{"compound": "TaW5", "space_group": "P-3m1", "method": "LAK", "density of states within about 0.2 eV of the Fermi level [states/eV per atom]": 0.305}